{"formula": "HfO2/SiO2 on Si(001) (model 2)", "case": "Si atom (bonded to 4 O at 1.60 to 1.63 Å; 1.7 Å into the amorphous SiO2 from the Si/SiO2 interface at the channel's lower face) in a stack", "xc": "r²SCAN ΔSCF on HSE06 geometries", "remark": "atoms' shifts narrowly missed their lab check; one small model of the interface; the frozen core made Si's shifts 12% too large in test molecules; includes this model's interface dipole", "Si 2p BE shift (reference: mean Si⁰ peak position inside the Si layer) [eV]": 3.56}
{"formula": "amorphous Al2O3 with 7.2 OH per nm²", "case": "reaction O-H* + WF6 → O-WF5* + HF at a full inhibitor layer of bis(dimethylamino)dimethylsilane (bound by SiMe2(NMe2)2 + H* → SiC4H12N* + C2H7N; 1.8 per nm²), less one molecule per cell,, 1.11 nm² cell, gas at 10 Pa", "xc": "transition-state theory on r²SCAN+rVV10", "remark": "not checked against measurements; one patch of a glass that a learned potential made; other bonds change too; the slab has a lower form; with estimated vibrations", "log10(net TOF / s⁻¹) at 250 °C, without competing reactions": 2.4, "log10(net TOF / s⁻¹) at 400 °C, without competing reactions": 1.7, "log10(net TOF / s⁻¹) at 550 °C, without competing reactions": 1.3}
{"formula": "hydrogenated amorphous silicon, with 10% H (modelled as H12Si108)", "case": "one HCl molecule, at one cell's bottleneck, in a ring of 16 Si atoms, centred 1.29 Å from the nearest atom of the undisturbed glass, closest contact H to H 1.34 Å", "xc": "transition-state theory on r²SCAN+rVV10", "remark": "not checked against measurements; a learned potential made the glass; for the intact gas, which may also react with the glass; uncertain by an order of magnitude or more; a real film may be far more permeable", "log_10 of the 25 °C dilute-gas permeability through that cell, expressed in mol s⁻¹ m⁻¹ Pa⁻¹": -48.1, "log_10 of the 200 °C dilute-gas permeability through that cell, expressed in mol s⁻¹ m⁻¹ Pa⁻¹": -36.1, "log_10 of the 400 °C dilute-gas permeability through that cell, expressed in mol s⁻¹ m⁻¹ Pa⁻¹": -30.0}
{"formula": "amorphous indium gallium zinc oxide with an atomic ratio of In:Ga:Zn = 1:4:1", "case": "O atom (bonded to 2 Ga and 1 Zn; 2.13 Å from the defect) at interstitial H (charge +1; as a hydroxyl; nearest metals Ga at 2.3 Å, Zn at 2.5 Å, Ga at 2.5 Å, Ga at 2.5 Å and Zn at 2.8 Å)", "xc": "LAK on r²SCAN geometries", "remark": "such values missed their lab check; a learned potential made the glass", "electric quadrupole coupling constant C_Q of the O-17 nucleus [MHz]": 4.32}
{"formula": "Br atom elimination from SiFBr₃ upon gas-phase electron capture to leave the SiFBr₂⁻ anion", "xc": "B2GP-PLYP-D3(BJ)//ωB97X-D3(BJ)", "remark": "not checked against measurements", "thermochemical threshold Eth(0 K) [eV]": 0.98}
{"formula": "a-InGaZnO₄", "case": "O atom (bonded to 1 In, 1 Ga and 2 Zn; 3.84 Å from the defect) at interstitial H (charge -1; as a hydroxyl; nearest metals Zn at 2.3 Å, Ga at 2.5 Å, Zn at 2.8 Å, Ga at 2.9 Å and Ga at 3.2 Å)", "xc": "LAK on r²SCAN geometries", "remark": "such values missed their lab check; a learned potential made the glass; it may ionize in a larger cell; metals trap two of the electrons, and in HSE06 such forms are almost never as stable as charge +1; includes a lasting rearrangement of the glass", "electric quadrupole coupling constant C_Q of the O-17 nucleus [MHz]": -1.72}
{"formula": "Cl_Se in free-standing monolayer Janus 2H-WSSe", "xc": "HSE06", "remark": "not checked against measurements", "formation energy of the neutral defect relative to gas-phase Cl₂ and solid Se [eV]": 1.44}
{"formula": "periclase (MgO)", "case": "H at an interstitial site neighboring H at an interstitial site (Hᵢ–Hᵢ), charge -1, spin 1/2, about D2h symmetry, nucleus: Mg with 2 H at 1.76 Å and 4 O at 2.03 to 2.14 Å, 1.76 Å from the atom with the most spin, mean of 2 alike", "xc": "PBEsol on HSE06 geometries", "remark": "this charge is never the stable one; the sign means little, as η is near 1", "²⁵Mg nuclear quadrupole coupling constant [MHz]": -5.00}
{"formula": "isolated neutral Cl–Sr atom pair", "case": "lowest electronic state found, relative to the separate atoms", "xc": "scalar-relativistic CCSD(T)", "remark": "not checked against measurements", "interaction potential at an internuclear distance of 0.2 Å [eV]": 11763.6, "interaction potential at an internuclear distance of 0.35 Å [eV]": 3256.3, "interaction potential at an internuclear distance of 0.4 Å [eV]": 2356.9, "interaction potential at an internuclear distance of 0.45 Å [eV]": 1707.7, "interaction potential at an internuclear distance of 0.5 Å [eV]": 1241.8, "interaction potential at an internuclear distance of 0.6 Å [eV]": 710.6}
{"formula": "wurtzite AlN containing 16.7 at.% indium relative to total cations", "case": "(0001) film at +1% biaxial strain, one quasi-random Al40In8N48 cell, single domain", "xc": "LDA", "remark": "not checked against measurements", "piezoelectric tensor element e33 [C m⁻²]": 1.64, "piezoelectric tensor element e31 [C m⁻²]": -0.59, "piezoelectric tensor element e15 [C m⁻²]": -0.33, "e31,eff of a substrate-clamped thin film [C m⁻²]": -1.12}
{"formula": "gaseous Ge(SiCl3)Cl3", "xc": "PBE0-D3(BJ)", "μ [D]": 1.57, "ε_HOMO [eV]": -8.82, "theoretical H-L gap [eV]": 6.76, "zero-point vibrational energy [kJ/mol]": 28.1, "standard-state entropy at 298 K [J/(mol K)]": 468, "wavenumber of the strongest IR-active mode in the harmonic approximation [cm^-1]": 617}
{"formula": "SiN(CH3)2 adsorbed on Si/Ti-terminated C54-TiSi2(131) (axes a < b < c)", "xc": "rev-vdW-DF2", "remark": "this method missed its lab check", "formation energy ΔEf with respect to gaseous CH₄, NH₃, SiH₄ and H₂ [eV]": -0.23}
{"formula": "MoF₆ adsorbed at the fluorinated (1̄11) face of monoclinic HfO₂, 18.3 F per square nanometre", "case": "coverage 0.76 per nm², intact", "xc": "RPBE-D3//r²SCAN+rVV10", "remark": "not checked against measurements; the surface is metastable, as it has a lower form; a bond of the surface opens", "adsorption energy E_ads (negative = exothermic) [eV]": -0.21}
{"formula": "adsorbate-free Mo(110)", "case": "C atom (in CH3; bonded to 3 H, and to 3 Mo of the surface) of the adsorbed product of the step Pt(MeCp)Me3 → Pt(MeCp)Me2* + Me*, coverage 0.89 per nm²", "xc": "PBEsol ΔSCF on r²SCAN+rVV10 geometries", "remark": "not checked against measurements; the product may have lower forms", "core-level C 1s binding-energy shift (relative to C bonded to 3 H and C in gaseous Pt(MeCp)Me3, after adding the adsorbate-free surface's work function) [eV]": -1.85}
{"formula": "Mo solute at the (112̄4)[11̄00] STGB in hcp Ru", "case": "1.55 solute atoms per nm²", "xc": "RPBE", "remark": "the same calculation in r2SCAN missed its lab check", "segregation energy at the most favorable segregation site, referenced to the lowest-energy bulk Ru site (negative means segregation is favorable) [eV]": -0.13}
{"formula": "gaseous CrOCl4", "case": "name: tetrachlorooxochromium", "xc": "ωB97M-V//ωB97X-D3(BJ)", "remark": "not checked against measurements; spin-contaminated", "adiabatic electron affinity EA_ad [eV]": 5.29}
{"formula": "gas-phase reaction Ru(EtCp)2 + H2O → Ru(EtCp)(OH) + EtCpH", "xc": "ωB97M-V//PBE0-D3(BJ)", "remark": "not checked against measurements", "reaction enthalpy at 298 K [kJ/mol]": 271.2, "ΔG (298 K, 1 bar) [kJ/mol]": 251, "ΔG (500 K, 1 bar) [kJ/mol]": 237, "ΔG (700 K, 1 bar) [kJ/mol]": 224}
{"formula": "amorphous SiO₂ layer deposited on amorphous InGaZnO₄", "case": "interface 2", "xc": "r2SCAN", "remark": "one small model of the interface; the same calculation in HSE06 missed its lab check", "hole barrier from the VBM of amorphous InGaZnO₄ to the VBM of amorphous SiO₂ (valence band offset) [eV]": 1.17, "conduction band edge offset between amorphous InGaZnO₄ and amorphous SiO₂ (positive when the InGaZnO₄ edge is lower) [eV]": 3.69}
{"formula": "bare Co(0001)", "case": "C atom (in CH3; bonded to 3 H, and to 3 Co of the surface) of reacted AlMe2Cl (split into CH3Al (on Co), CH3 (on Co) and Cl (on Co)), coverage 1.19 per nm²", "xc": "RPBE ΔSCF on r²SCAN+rVV10 geometries", "remark": "not checked against measurements; other products may be lower", "C 1s CLS (reference: C bonded to 3 H and Al in AlMe2Cl gas, WF of the adsorbate-free surface added) [eV]": -1.21}
{"formula": "polar orthorhombic (Pca21) HfO₂ with 50% Zr on the cation sites, the dopants filling adjacent cation planes in turn, normal to the b axis", "case": "stress-free, Hf16Zr16O64 cell", "xc": "r²SCAN+rVV10", "a-axis length [Å]": 5.250, "cell length b [Å]": 5.040, "unit-cell parameter c [Å]": 5.063}
{"formula": "gas-phase reaction Zr(SiH3)(OMe)3 → Zr(OMe)3 + SiH3", "xc": "ωB97M-V//PBE0-D3(BJ)", "remark": "not checked against measurements", "bond dissociation enthalpy at 298 K [kJ/mol]": 260.6, "ΔG (298 K, 1 bar) [kJ/mol]": 213, "ΔG (500 K, 1 bar) [kJ/mol]": 178, "ΔG (700 K, 1 bar) [kJ/mol]": 144}
{"formula": "O2 Si1", "sg": "P3₁21", "case": "α-quartz structure, in tension along [10-11], other stresses relaxed", "xc": "r2SCAN", "remark": "the indices depend on the axes' setting, which may be turned 180° about c from the usual one", "true stress at 12.5% elongation [GPa]": 15.6, "true stress at 15% elongation [GPa]": 21.1, "true stress at 17.5% elongation [GPa]": 26.6, "true stress at 20% elongation [GPa]": 32.0, "true stress at 22.5% elongation [GPa]": 37.2, "true stress at 25% elongation [GPa]": 41.9}
{"formula": "gaseous CoI(CO)2", "case": "name: dicarbonyliodocobalt", "xc": "PBE0-D3(BJ)//ωB97X-D3(BJ)", "remark": "not checked against measurements; lacks the spin-orbit correction", "vertical ionization energy [eV]": 8.72}
{"formula": "clean copper (111) surface", "case": "reaction [C2H3O2]* + HfI4 → I* + [C2H3O2]HfI3* at a full inhibitor layer of acetic acid (bound by AcOH → C2H3O2* + ½ H2; 6.7 per nm²), 1.48 nm² cell, gas at 10 Pa", "xc": "transition-state theory on r²SCAN+rVV10", "remark": "not checked against measurements; a product has no bond to the surface, and might desorb; the product can fall back, so it assumes a further step that takes 1 s; the top may be a constrained point on the way into the layer; with estimated vibrations", "log10(net TOF / s⁻¹) at 150 °C, without competing reactions": 1.0, "log10(net TOF / s⁻¹) at 250 °C, without competing reactions": 0.8, "log10(net TOF / s⁻¹) at 350 °C, without competing reactions": -0.2}
{"formula": "(100) crystal plane of beta-phase ZrF₄, as a surface", "case": "ligand transfer F* + HI → I* + HF, which hands I to a top Zr atom (originally bonded to 6 F), 1.54 nm² cell", "xc": "transition-state theory on RPBE//r²SCAN+rVV10", "remark": "r2SCAN+rVV10 missed its lab check on barriers; a lower path may exist; the products lie above the transition state", "log10 of the rate of passing over the activation barrier in s⁻¹ per available site, gas reactant at 1 Torr, 150 °C": -6.7, "log10 of the rate of passing over the activation barrier in s⁻¹ per available site, gas reactant at 1 Torr, 250 °C": -5.0, "log10 of the rate of passing over the activation barrier in s⁻¹ per available site, gas reactant at 1 Torr, 350 °C": -3.9}
{"formula": "HCl-induced gallium–nitrogen bond cleavage in [Ga(OH)₃–NH₂]⁻(aq) (a molecular model of GaN under basic conditions)", "case": "3 further explicit waters, etchant at 1 mol/L, its parts already together, a path on which the metal first binds the new group", "xc": "B3LYP-D4/C-PCM", "remark": "this method missed its lab check; the metal has fewer neighbors than in many solids, so may react far more easily than its film; the metal may hold too few waters; ωB97M-V's barriers on metals are below measured ones", "ΔG(lower → upper point) at T = 25 °C using the barrier-determining pair from ωB97M-V [kJ/mol]": 30.0}
{"formula": "peroxide O-O bond arising from self-trapping of holes (net charge +2) in amorphous In-Ga-Zn-O with [In]:[Ga]:[Zn] = 2:1:1", "case": "on atoms within a few Å of an O site at the top of the valence band, originally bonded to Ga at 1.94 Å, Zn at 1.95 Å, In at 2.06 Å", "xc": "DD-PBE0", "remark": "a learned potential made the glass; not checked against measurements, and a related check on crystals missed; one site in one model", "(+2/0) transition level below the conduction band [eV]": 1.75, "(+2/0) transition level above the valence band [eV]": 1.56}
{"formula": "reaction Co(Me-amd)2* → Co(CH3NC(CH3)NCH2)(Me-amd)* + H* on Al/Co-terminated CoAl(110)", "case": "Me-amd: N,N'-dimethylacetamidinate", "xc": "harmonic transition-state theory on rev-vdW-DF2", "remark": "this method missed its lab check on barriers", "log10 of the rate constant of the forward reaction in s⁻¹ at 200 °C": 8.0, "log10 of the rate constant of the forward reaction in s⁻¹ at 300 °C": 8.8, "log10 of the rate constant of the forward reaction in s⁻¹ at 400 °C": 9.3, "300 °C reverse rate constant per site at unit coverages, log10(k/s⁻¹)": 3.5, "log10 of the reaction probability per gas-surface collision at 300 °C": 0.0}
{"formula": "a-In-Zn-O (cation ratio In:Zn = 1:3)", "case": "Zn atom (bonded to 4 O; 3.96 Å from the defect) at an O vacancy (charge +2; the missing O was bonded to 3 In and 1 Zn; nearest metals Zn at 1.7 Å, In at 2.6 Å, In at 2.7 Å, In at 2.8 Å and Zn at 3.2 Å)", "xc": "LAK on r²SCAN geometries", "remark": "such values missed their lab check; a learned potential made the glass; includes a lasting rearrangement of the glass", "⁶⁷Zn quadrupolar coupling constant C_Q [MHz]": 25.4}
{"formula": "the gas-phase dissociative ionization e⁻ + SnH(OH)2 → Sn(OH)2⁺ + H + 2 e⁻", "xc": "ωB97M-V//ωB97X-D3(BJ)", "remark": "not checked against measurements", "thermochemical threshold Eth(0 K) [eV]": 10.38}
{"formula": "gas-phase reaction [MgF2]2 → 2 MgF2", "xc": "ωB97M-V//PBE0-D3(BJ)", "remark": "not checked against measurements", "dissociation enthalpy at 298 K [kJ/mol]": 246.6, "ΔG (298 K, 1 bar) [kJ/mol]": 205, "ΔG (500 K, 1 bar) [kJ/mol]": 175, "ΔG (700 K, 1 bar) [kJ/mol]": 146}
{"formula": "amorphous indium gallium zinc oxide with an atomic ratio of In:Ga:Zn = 1:1:2", "case": "O atom (bonded to 2 In and 2 Zn at 1.86 to 2.17 Å), defect-free, quenched sample 4", "xc": "HSE06 on r²SCAN geometries", "remark": "such values missed their lab check; a learned potential made the glass", "electric quadrupole coupling constant C_Q of the O-17 nucleus [MHz]": 1.91}